Simulation summary

Task: estimate the r2SCAN result for ordered Sn0.25Si0.75O2 in P1 (keeping the Si3GeO8 lattice) (remark: doubtful).
Answer: hole effective mass m_h* harmonically averaged over directions 3.622 mₑ

Task: estimate the LDA result for monoclinic InSe in C2/m.
Answer: hole effective mass m_h* harmonically averaged over directions 0.212 mₑ
Experimentally, InSe (γ, R3m) has a hole mass of 0.73 m_e (in the basal plane, photoluminescence).